Computed values

Q: What does HSE06 give for Br6CrCs2V (C2/m)?
A: The calculated Eg is 2.8 eV.

Task: estimate the r2SCAN result for NiSe4Sn (Imma).
Answer: reflection dip wavelength λ_dip 490 nm and dip reflectance 30 %

Task: estimate the r2SCAN result for Ge2Pd2U (I4/mmm).
Answer: C_abs/V of a small sphere in water (400–700 nm) 20 μm²/μm³ and C_abs/V of a small sphere in water (700–1350 nm) 7.0 μm²/μm³

Q: What does r2SCAN give for Ag5Au4Sn (P-1)?
A: The calculated Eg is 0.0 eV.

Q: What does r2SCAN+rVV10 give for Nb2PtTe6 (C2/m)?
A: The partial DOS of Pt 5d states at EF per eV and Pt atom is 0.13, the partial DOS of Nb 4d states at EF per eV and Nb atom is 0.42, the partial DOS of Te 5s states at EF per eV and Te atom is 0.005 and the partial DOS of Te 5p states at EF per eV and Te atom is 0.13.

Task: estimate the r2SCAN result for Y5Ir4Cu (P4/mmm).
Answer: plasma frequency 3.52 eV, RMS Fermi velocity 5.14 ×10⁵ m/s, bulk resistivity × electron mean free path 22.8 ×10⁻¹⁶ Ω m², lowest plasma frequency ωp 3.45 eV, maximum plasma frequency 3.66 eV and electrical resistivity times electron mean free path (ρ·λ) for transport along the best axis 21.7 ×10⁻¹⁶ Ω m²

Q: What does r2SCAN shifted to the HSE06 gap give for HgHo2O4 (C2/m) (remark: 4f levels left out)?
A: The photon energy at which the direct absorption coefficient reaches 1 μm⁻¹ is 3.89 eV, the calculated excess of the optical onset over the energy gap is 0.23 eV, the photon energy at which the direct absorption coefficient reaches 10 μm⁻¹ is 4.52 eV, the α_dir(589 nm) is 0.00 per μm and the theoretical maximum power conversion efficiency of a 0.5 μm thick solar cell from direct absorption is 0.2 %.

Task: estimate the r2SCAN+rVV10 result for Ca2RhIn (Cm).
Answer: plasma frequency 3.71 eV, RMS Fermi velocity 4.84 ×10⁵ m/s, bulk resistivity × electron mean free path 18.6 ×10⁻¹⁶ Ω m², lowest plasma frequency ωp 2.43 eV, maximum plasma frequency 4.48 eV and electrical resistivity times electron mean free path (ρ·λ) for transport along the best axis 14.3 ×10⁻¹⁶ Ω m²